r²SCAN + T-matrix and Boltzmann transport gives Fe_i in bixbyite indium sesquioxide (charge +2, 4 unpaired electrons, no free-carrier scattering, 1e20 defects/cm³) (remark: this method missed its lab check on dopants that give free carriers; the defect's scattering is probably a little low; leaves out scattering by the defect's spin or reorientation; may not be converged in the phonon mesh; rough, as an atom is too loosely held to be harmonic) a lattice thermal conductivity suppression (1 − κ_L/κ_L,0) at 300 K of 41 % and an increase in thermal resistivity at 300 K of 51 m K/kW.
transition-state theory on optB88-vdW//r²SCAN+rVV10 predicts that the reaction MoCp2H2 → C10H11Mo* + H* (by C-H scission; MoCp2H2 = bis(cyclopentadienyl)dihydridomolybdenum) at a full inhibitor layer of bis(dimethylamino)dimethylsilane (bound by SiMe2(NMe2)2 → SiC6H17N2* + ½ H2; 2.0 per nm²) on pristine Mo(110) (1.54 nm² cell, gas at 10 Pa) (remark: not checked against measurements; from a constrained structure, not a true saddle; the inhibitors move aside, over an unknown barrier; the top may be a constrained point on the way into the layer; with estimated vibrations) has an Arrhenius E_a of the reaction from the adsorbed state at 250 °C of 1.51 eV, a log10(k/s⁻¹) from the adsorbed state at 250 °C of -2.3, a log10 of the reverse rate constant in s⁻¹ at 250 °C of -4.5 and a log10 of the reaction probability at 250 °C of -12.3.